With GGA-PBEsol, we obtain for cubic perovskite lead zirconate an E$_f$ of -2.51 eV/atom. With GGA-PBEsol, we obtain for In$_6$N$_5$P (space group P3m1, No. 156) an E$_f$ of 0.01 eV/atom.